First-principles data

Formula & Case & Functional & Remark & Lowest hopping barrier (single jump) [eV] & Saddle-point solution energy of the lowest-barrier hop vs. bulk Ru [eV] \\
\hline
single interstitial Ru atom in a-Ta4N & atom relaxed after insertion at the largest voids, unweighted mean over sites & PBEsol on r2SCAN geometries & the same calculation in r2SCAN missed its lab check; a learned potential made the glass; single hops understate the barrier to diffusion & 1.89 & 1.28 \\